{"formula": "CsCr5Se8", "sg": "C2/m", "case": "at 300 K", "xc": "DFT-r2SCAN", "intragrain lattice thermal conductivity along a for a grain size of 100 nm [W/(m K)]": 1.6, "grain-interior phonon thermal conductivity parallel to b at 100 nm grain size [W/(m K)]": 4.5, "lattice contribution to the thermal conductivity along c within one grain of size 100 nm [W/(m K)]": 1.2}
{"formula": "CrV2S6", "sg": "P2/c", "case": "at 600 K", "xc": "r²SCAN+rVV10", "intragrain lattice thermal conductivity along a for a grain size of 100 nm [W/(m K)]": 1.3, "grain-interior phonon thermal conductivity parallel to b at 100 nm grain size [W/(m K)]": 2.9, "lattice contribution to the thermal conductivity along c within one grain of size 100 nm [W/(m K)]": 1.4}